Calculated properties

DFT (r2SCAN) run on neodymium-doped Hf0.5Zr0.5O2, antipolar orthorhombic phase (Pbca), 12.5% of cation sites doped, 3.12% of oxygen sites vacant as compensation, zero external stress, random alloy modelled by one Hf14Zr14Nd4O62 SQS (remark: not checked against measurements) finished: energy above the polar orthorhombic phase (Pca2_1) = 0.5 meV per formula unit
r2SCAN+rVV10//rev-vdW-DF2 run on reaction 1/2 CoSi(s) + Si2Cl6(g) → 1/2 CoSi2(s) + 3/2 SiCl4(g) (remark: not checked against measurements) finished: electronic energy of reaction = -0.28 eV, ΔG_rxn (200 °C, each gas at 1 bar) = -0.55 eV, ΔG_rxn (300 °C, each gas at 1 bar) = -0.59 eV, ΔG_rxn (400 °C, each gas at 1 bar) = -0.64 eV
rev-vdW-DF2//r2SCAN+rVV10 run on hydroxylated anatase TiO2(001) with 4.7 terminal OH/nm² after adsorption of 4.7 HF/nm², removal of one surface atom as H2O(g), cell area 1.28 nm² (remark: not checked against measurements; a rebuilt layer, which a real surface needn't reach; an upper bound) finished: ΔE_removal at the most favorable site found, with any ligands drawn from the surface = 0.89 eV
ωB97M(2)//PBE0-D3(BJ) run on gas-phase reaction BHCl2 → BCl2 + H (remark: not checked against measurements) finished: molar enthalpy of reaction at 298 K = 440.5 kJ mol⁻¹
rev-vdW-DF2 run on the reaction CH3CC* → CH2CC* + H* on Si-terminated MnP-type RhSi(011) (axes b < a < c) finished: r(C···H) of the scissile bond in the transition structure = 2.04 Å, ν_imag of the transition state (magnitude, slab frozen) = 330 cm-1, Q_ads^TS (Bader, net) = -1.66 e, zero-point energy correction to the forward activation energy = -0.20 eV
CCSD(T)//ωB97X-D3(BJ) run on dissociative ionization of gas-phase AsH2I by electron impact to give AsHI⁺ + H + 2e⁻ (remark: not checked against measurements) finished: thermochemical reaction threshold ΔE(0 K) = 11.34 eV
DFT (r2SCAN) run on monoclinic ZrO2 (P2_1/c), Mn interstitial (Mn_i), in the lowest-energy configuration along its migration path (remark: a rival form or path lies close; not checked against measurements) finished: relaxation volume of the defect with charge +3, electron chemical potential at the VBM = 8.2 Å3, charge-state +3 relaxation volume, Fermi level pinned to the conduction band edge = 8.6 Å3
r2SCAN+rVV10 run on neodymium substituting for aluminum at the 180-degree domain wall on (101̄0) in wurtzite AlN, zigzag IDB* wall, defect charge q = 0, A_wall = 93 Å² per defect (remark: not checked against measurements) finished: defect binding energy at the domain wall, where positive values favour binding = 0.045 eV, absolute energy difference between the two domains = 0.000 eV
r2SCAN with semicore states run on amorphous indium gallium zinc oxide with an atomic ratio of In:Ga:Zn = 1:1:2, Zn atom (bonded to 4 O at 1.91 to 2.12 Å), quenched sample no. 3, free of defects (remark: such values missed their lab check; a learned potential made the glass; the sign means little, as η is near 1) finished: ⁶⁷Zn quadrupolar coupling constant C_Q = -17.3 MHz
LAK on r2SCAN geometries run on low-density non-crystalline InGaZnO4 (mass density 5.24 g/cm³), O atom (bonded to 1 In, 1 Ga and 1 Zn at 1.83 to 2.04 Å), quenched sample no. 8, free of defects (remark: such values missed their lab check; a learned potential made the glass) finished: ¹⁷O C_Q = 5.53 MHz
scalar-relativistic r2SCAN run on isolated neutral B–Mo diatomic system, lowest electronic state found, interaction energy divided by the bare nuclear Coulomb repulsion (remark: not checked against measurements) finished: screening function χ at an internuclear separation of 1.5 Å = -6.45e-05, screening function χ at an internuclear separation of 1.6 Å = -0.000681
ωB97M-V//ωB97X-D3(BJ) run on gas-phase dissociative electron attachment e⁻ + GeH3(tBu) → GeH3⁻ + tBu (remark: not checked against measurements) finished: thermochemical reaction threshold ΔE(0 K) = 1.30 eV
r2SCAN+rVV10 run on otherwise H-terminated Ge(110), band of the bend of GeH bonded to three Ge (4 modes per cell) at the reacting site before the step SiH3* → SiH* + H2(g) (at two bonded surface atoms (Ge-SiH3 and Ge-H)), simulation cell of 1.4 nm² (remark: not checked against measurements; this method's intensities are noisy on Si and Ge, and weak ones by twofold or more) finished: IR intensity per cell with the field normal to the surface = 1.6 km/mol
hybrid DFT (HSE06) run on alpha-quartz SiO2, pair made of an O vacancy and Hf substituting for Si (VO–HfSi), spin-polarized, total moment 0 μB at charge state +2 and 1 μB at charge state +1, not the lowest-energy structure but a metastable one at charge state +2 (remark: one charge is never the lowest (negative U)) finished: mass-weighted structural difference ΔQ = (Σ mi ΔR_i²)^½ between charge states +2 and +1 = 10.28 amu^½ Å, largest atomic displacement between the +2 and +1 charge states = 1.17 Å
rev-vdW-DF2 run on SiH2Br adsorbed on tetragonal MoSi2(110) with mixed Mo/Si termination (remark: some starts fell apart, so it may be short-lived) finished: total net Bader charge summed over the adsorbate atoms = -0.38 e, ΔWF on adsorption, 1.25 nm² per adsorbate = 0.30 eV, highest-frequency harmonic mode of the adsorbate = 2080 cm-1
rev-vdW-DF2 run on bare Ru(0001), ordered monolayer of the carboxylic acid C11H5F17O2 (R-COOH → RCOO* + ½ H2, R = 1H,1H,2H,2H-perfluorodecyl), 2.27 molecules per nm², 1 per cell (remark: not checked against measurements) finished: reaction energy per molecule relative to the uncoated surface and gas-phase molecules (negative = favorable) = -1.83 eV, monolayer formation energy per unit area from the uncoated surface and the gas (negative if favourable) = -4.1 eV/nm², work function of the surface without the monolayer = 5.34 eV
DFT (PBEsol) run on clean Si(001)-2×1, band of the bend of SiH bonded to two Cl and Ge (the lower in wavenumber of 2 such; one mode per cell) at the reacting site after the step SiH2Cl2(g) → SiHCl2* + H* (at neighbouring atoms of two dimers in one row (bare Ge and bare Ge)), 2.4 nm² cell (remark: the product may have lower forms) finished: harmonic wavenumber = 690 cm-1
transition-state theory on rev-vdW-DF2//r2SCAN+rVV10 (no better than guessing on published processes) run on clean TiN(100) vs. amorphous Si3N4 (4.3 NH2/nm², 4.3 NH/nm²), initial uptake of RuO4 after the inhibitor butanethiol (100 Pa; a layer with a one-molecule gap in each cell wherever it stays), precursor partial pressure 10 Pa (remark: this method missed its lab check on sticking probabilities; first steps on ideal surfaces, not a film's selectivity; one patch of a glass that a learned potential made; the slab has a lower form; this approach missed its lab check on selectivity; uptake on TiN(100) is rough) finished: log10 of the uptake rate on TiN(100) over that on Si3N4 at 150 °C = 6.1, log10 of the uptake rate on TiN(100) over that on Si3N4 at 250 °C = 5.5
DFT (PBEsol) run on β-Si3N4(0001) surface terminated with 6.0 NH2 and 6.0 NH per nm², band of the C-H stretch of CH3 bonded to N (mixed with the antisymmetric C-H stretch of CH3 bonded to N; the 2nd highest in wavenumber of 3 such; 3 modes per cell) at the reacting site after the step N-H* + Hf(NMe2)4 → N-Hf(NMe2)3* + HNMe2, simulation cell of 1.5 nm² (remark: not checked against measurements; the product may have lower forms) finished: IR intensity per cell with the field normal to the surface = 70 km/mol
DLPNO-CCSD(T)/CBS//B3LYP-D4 plus ωB97M-V/SMD solvation run on Si-O bond cleavage in Si(OH)3-OH by HF in aqueous solution, 3 additional explicit water molecules, 1 M etchant, associative mechanism (remark: this method missed its lab check) finished: Gibbs free energy of activation ΔG‡ at 25 °C for the greatest climb from the reactants or any previously reached minimum = 72.3 kJ mol⁻¹, log10 k (Eyring, per bond, k in s⁻¹, 25 °C, 1 M etchant) = 0.1
hybrid DFT (HSE06) run on polar o-phase (Pca21) ZrO2 containing uncompensated O vacancies at a site concentration of 1.56%, fully relaxed Zr32O63 supercell (remark: not checked against measurements) finished: a = 5.266 Å, b lattice parameter = 5.058 Å, unit-cell dimension along the c axis = 5.076 Å
r2SCAN+rVV10 run on initially bare RuO2(110), after replacing 3.4 O per nm² by 2 Cl each, 1.18 nm² cell (remark: its electronic state is in doubt) finished: mean net atomic charge (Bader) before modification, surface Ru that gains 1 added Cl neighbours = 1.85 e, average Bader charge on surface Ru atoms with 1 added Cl, after surface modification = 1.82 e, initial mean bond distance to back-bonded O neighbours, intact bonds, for surface Ru that takes up 1 added Cl = 1.964 Å, mean d(Ru–O) of intact back bonds, post-modification, surface Ru with 1 added Cl = 1.968 Å
one-shot HSE06 on r2SCAN+rVV10 orbitals and geometries run on freestanding (111)-oriented cubic Fm-3m HfO2 thin film with a thickness of 5 cation layers, at +3% biaxial strain, bare, held to its symmetry (remark: not checked against measurements; keeps its phase only while its symmetry is held) finished: surface formation energy (mean of both faces, relative to the equally strained crystal) = 1.27 J/m2, E_rel (ref. bulk m-phase, P21/c, at zero strain) = 664.4 meV per cation
DFT (PBEsol) run on wurtzite-type AlN with yttrium substituted on 33.3% of the cation sites, cell relaxed to zero stress, single Al32Y16N48 SQS, all units switched together via the layered hexagonal phase (remark: the same calculation in r2SCAN+rVV10 missed its lab check; real films switch at far lower fields) finished: forward intrinsic coercive field (maximum-slope estimate from the switching path) = 19.3 MV/cm, backward-switching intrinsic Ec, from the steepest gradient of the energy–polarization path = 20.6 MV/cm
rev-vdW-DF2 run on elementary step Ti(NH)I3* → Ti(NH)I2* + I* at the N/Ti-terminated (100) surface of TiN (remark: this method missed its lab check) finished: activation energy from the adsorbed reactant = 0.45 eV
DFT (r2SCAN) run on β-Ga2O3 (C2/m), interstitial H next to interstitial H, charge 0, Cs symmetry, local vibrational mode: the 2nd highest of 4, mainly a rattling of the whole H2 molecule (remark: the structure may be metastable in r2SCAN) finished: harmonic wavenumber = 1142 cm-1, harmonic vibrational frequency of the doubly deuterated defect (both H → D) = 834 cm-1
PBE0-D3(BJ) run on the gas-phase reaction Ru(allyl)2(cod) → Ru(allyl)2 + cod, cod: 1,5-cyclooctadiene finished: shortest Ru-C separation between the reactant's central atom and its leaving ligand = 2.189 Å, longest Ru-C(leaving ligand) distance in the reactant geometry = 2.195 Å, overall Wiberg-Mayer bond order between the leaving ligand and the rest of the complex = 1.79, total Bader charge of the departing ligand in the reactant complex = -0.26 e, ΔE_elec for dissociation into unrelaxed fragments = 463 kJ mol⁻¹
r2SCAN+rVV10 run on hydroxylated wurtzite ZnO(10-10) with 3.0 terminal OH, 3.0 bridging OH and 3.0 H2O per nm², with MoO2Cl2 adsorbed, adsorbed without dissociation, 0.75/nm² (remark: at best metastable, as a reacted form is lower in r2SCAN+rVV10; a bond of the surface opens) finished: q_ads (Bader, net) = -0.26 e, vacuum level shift upon adsorption = 1.04 eV
HSE06 on r2SCAN+rVV10 geometries run on free-standing (101) slab of polar orthorhombic (Pca21) Hf0.5Zr0.5O2 with 8 cation layers, polar axis c, Hf and Zr in alternate planes, at -3% biaxial strain, bare, faces named by its polarization as cut (remark: not checked against measurements; the film left that phase as it relaxed, and what it became depends on the search) finished: surface excess energy per unit area, averaged over both sides and referenced to the equally strained crystal = 1.620 J/m2, E_rel (ref. bulk m-phase, P21/c, at zero strain) = 582.6 meV per cation, vacuum level offset ΔE_vac (positive polar face minus negative polar face) = -0.21 eV
transition-state theory with Eckart tunneling on ωB97M-V//ωB97X-D3(BJ) run on gas-phase reaction Si(CH3)3(N(CH3)2) + Si(OH)2(OSiH3)2 → Si(CH3)3(OSi(OH)(OSiH3)2) + HN(CH3)2, second reactant: a molecular model of a geminal silanol; surface modeled: silica (remark: not checked against measurements) finished: log10(k∞/cm³ molecule⁻¹ s⁻¹) at 100 °C = -21.2, log10(k∞/cm³ molecule⁻¹ s⁻¹) at 200 °C = -20.5, log10(k∞/cm³ molecule⁻¹ s⁻¹) at 300 °C = -20.0, log10(k∞/cm³ molecule⁻¹ s⁻¹) at 400 °C = -19.7
PBEsol ΔSCF on r2SCAN geometries run on junction of amorphous HfO2 and amorphous SiO2 between TiN(001) slabs with its oxygen content raised by 1.7 atoms per square nanometer, O atom (bonded to 2 Hf at 2.03 to 2.13 Å and 1 Ti at 2.08 Å; 2.8 Å from the defect's centre; 2.1 Å into the amorphous HfO2 from the electrode's outer plane) at an O vacancy (2.1 Å into the amorphous HfO2 from the electrode's outer plane) in a stack (remark: atoms' shifts narrowly missed their lab check; one small model of the interface; includes a wider rearrangement of the stack; atoms move off their sites) finished: ΔEB(O 1s) relative to the same atom in the defect-free system = -0.03 eV, O 1s initial-state shift referenced to the same atom without the defect = -0.01 eV, final-state component of the O 1s CLS vs. the same atom in the defect-free cell = -0.02 eV
PBEsol on r2SCAN+rVV10 geometries run on perovskite-type KNbO3, film orientation (001), biaxial strain +2%, space group Amm2 (No. 38), pseudocubic frame with a ≤ b (remark: not checked against measurements) finished: mean Z*aa(O) = -2.70 e, average O Born charge Z* parallel to b = -2.70 e, ⟨Z*cc⟩ of O = -3.27 e